Calculated properties

TASK run on interstitial O near the interface of amorphous HfO2 on amorphous Al2O3, 0.9 Å into the amorphous HfO2 from interface 1, bonded to 1 Hf + 1 O at charge +2, bonded to 2 Al + 1 Hf at charge -2 (remark: one site in one model; a metastable level in HSE06; the glass itself may hold the carrier; not converged with the cell's size; its depth differs with its charge; the same calculation in HSE06 missed its lab check) finished: defect level (-1/-2) above EV of a-HfO₂ = 0.64 eV
HSE06 at r²SCAN's lattice run on wurtzite GaN [P6₃mc], boron-sulfur pair (B(Ga)–S(N)), charge +1, Cs symmetry, local vibrational mode: the highest of 8 finished: harmonic wavenumber ν̃ = 836 cm-1
a mean-field microkinetic model on optB88-vdW//rev-vdW-DF2 (worse than guessing on published processes) run on thermal ALD of Mo₂N on Mo/N-terminated β-Mo₂N(001) from MoBr₄, then (CH₃)₂NNH₂, doses: 10 Pa for 2 s then 100 Pa for 10 s, with 5 s purges (remark: this model missed its lab check; the model lacks some of a nitride's states, so a lack of growth may be false; growth from the precursor alone may be false; saturation is unsure, as dense layers rebuild the surface; no growth of Mo2N, with solid MoBr2 favoured; that may be false, as this functional puts deposition too far uphill) finished: net Mo gain per ALD cycle at a substrate temperature of 100 °C = 0.00 atoms/nm², net N gain per ALD cycle at a substrate temperature of 100 °C = 0.00 atoms/nm²
rev-vdW-DF2 run on hydroxylated monoclinic ZrO2(-111), with 4.5 bridging OH per nm², band of the Hf-O stretch of O bonded to Hf and Zr (one mode per cell) at the reacting site before the step O-H* + O-HfCl3* → (O)2HfCl2* + HCl (earlier: HfCl4 binds at O-H and loses Cl as HCl), 1.3 nm² cell (remark: not checked against measurements) finished: IR intensity per cell with the field normal to the surface = 16 km/mol
DD-PBE0 run on an O vacancy in amorphous In-Zn oxide (In:Zn = 1:2), Fermi level at the conduction band minimum, against ½O2 (remark: a learned potential made the glass; not checked against measurements) finished: standard deviation across samples of the minimum formation energy over all sites, charge +2 = 0.24 eV
LAK ΔSCF on r²SCAN geometries run on amorphous GaZnO_x (Ga/Zn = 2/1), Zn atom (neighbours O at 1.92, 1.93, 1.94 and 2.05 Å; nearest metal Ga at 2.97 Å), pristine structure from quench run 8 (remark: not checked against measurements; a learned potential made the glass) finished: ΔBE(Zn 2p) relative to the Zn mean in the defect-free film = -0.15 eV
hybrid DFT (HSE06) run on near-interface Si dangling bond (back bonds: 2 Si, 1 O) in HfSiO₄ on Si(001), 0.6 Å into the Si from interface 2, the lower (001) face of Si against HfSiO4, total charge 0, reaction: Si-H + HF → Si-F + H2 (remark: one path at one site in one model; an end point may not be fully relaxed; more than one step, with one saddle converged; the path dips below its start; HSE06 and r2SCAN have different tops; not checked against measurements) finished: forward barrier height = 0.93 eV
r²SCAN ΔSCF on r²SCAN+rVV10 geometries run on fluorinated monoclinic HfO2(-111), with 18.3 F per nm², Mg atom (bonded to 6 C, and to F of the surface) of intact adsorbed MgCp2, coverage 0.76 per nm² (remark: not checked against measurements; the surface is metastable, as it has a lower form; partly dissociated, with a bond stretched by over 18%; a bond of the surface opens) finished: Mg 2p3/2 CLS relative to Mg with 10 C neighbors in gaseous Mg(C5H5)2 = 1.10 eV, initial-state part of the Mg 2p3/2 shift (relative to Mg bonded to 10 C in gaseous MgCp2) = 1.99 eV, final-state (screening) part of the Mg 2p3/2 shift (relative to Mg bonded to 10 C in gaseous MgCp2) = -0.89 eV
ωB97X-D3(BJ) run on protolytic elimination of HCl from Ta(CH₃)₃Cl₂ + HCOOH to form Ta(HCOO)(CH₃)₃Cl in the gas phase finished: S(TS) − S(separated reactants) at 298 K and 1 bar on the singlet spin surface = -184.3 J/(mol K), ZPE(TS) − ΣZPE(isolated reactants) for the singlet path = -6.1 kJ mol⁻¹
hybrid DFT (HSE06) run on oxygen vacancy (V_O) close to the interface between amorphous La₂O₃ and amorphous HfO₂, 5.2 Å from interface 2 in a-HfO₂, coordinated by 3 Hf, EF at the a-La₂O₃ VBM, chemical potential referenced to O₂ molecules (remark: one site in one model; not checked against measurements) finished: formation energy, charge state -1 = 10.34 eV, formation energy, charge state -2 = 14.65 eV
r²SCAN+rVV10 run on single bismuth atom on the (0001) face of ruthenium (remark: this method missed its lab check on barriers) finished: activation energy for adatom hopping along the easiest direction = 0.122 eV
ωB97M-V//r²SCAN+rVV10 run on CaF2(111), reaction Ca* + 2 F* + 2 PMe3(g) → Ca vacancy + CaF2(PMe3)2(g) at a top Ca atom (originally bonded to 7 F), 1.52 nm² cell (remark: not checked against measurements) finished: net reaction energy per atom removed = 5.07 eV